DFT results

O vacancy decorated with NH near the interface of amorphous HfO2 on amorphous InGa3Zn2O8, at a depth of 0.7 Å in amorphous InGa3Zn2O8 from interface 1; DFT-r2SCAN (remark: one site in one model; the passivant doesn't stay bonded at the defect; the defect moves or rebonds away from this site; this method missed its lab check); oxygen-hydrogen bond length, charge state +6 0.986 Å; ν̃_harm(O-H), charge state +6 3365 cm^-1; anharmonic O-H stretch LVM frequency, charge state +6 3123 cm^-1; harmonic O-D stretching-mode wavenumber in the +6 charge state 2450 cm^-1; anharmonic O–D stretching-mode wavenumber (q = +6) 2321 cm^-1
Sn on Ga's site with added H near the interface of amorphous Al2O3 on β-Ga2O3(-201), 7.0 Å into the β-Ga2O3 from interface 1; DFT-r2SCAN (remark: one site in one model; its depth differs with its charge; this method missed its lab check); oxygen-hydrogen bond length, charge state +2 1.020 Å; ν̃_harm(O-H), charge state +2 2655 cm^-1; anharmonic O-H stretch LVM frequency, charge state +2 2102 cm^-1; harmonic O-D stretching-mode wavenumber in the +2 charge state 1933 cm^-1; anharmonic O–D stretching-mode wavenumber (q = +2) 1647 cm^-1